First-principles data

DFT (PBE) predicts that GaAlO3 in R-3 has a cell volume per atom of 9.4 Å³ per atom.